Computed values

When CoNi2GeAl2 [P4mm] (+2.4% uniaxial strain along [110]) is calculated with GGA-PBE, the lattice constant a is 2.943 Å, the lattice constant c is 8.537 Å, the density is 6.805 g/cm³, the mean distance to the nearest neighbour is 2.488 Å, the shortest distance from Ni to its first shell of neighbours is 2.492 Å and the longest distance from Ni to its first shell of neighbours is 2.943 Å.
When Co1 Fe14 Ni1 [Cmmm] is calculated with MACE-MPA-0 (machine-learned potential), the bulk modulus is 200 GPa.